Simulation summary

Within RPBE ΔSCF on r2SCAN+rVV10 geometries, a surface Ru atom (bonded to 6 Al and 4 Ru, and to W and Cl of the adsorbate; 0.2 Å above the adsorbate-free surface's top heavy atom; one of 2 alike) beside reacted WCl5 (split into Cl3W (on Al and Ru) and 2 × Cl (on Al and Ru)) on bare RuAl(110) surface (adsorbate coverage of 1.00 per nm²) (remark: its lab check passed, but had no case like this; other products may be lower) is found to have a ruthenium 3d5/2 core-electron binding energy shift (ΔCEBE) from the same level in the substrate of 0.77 eV.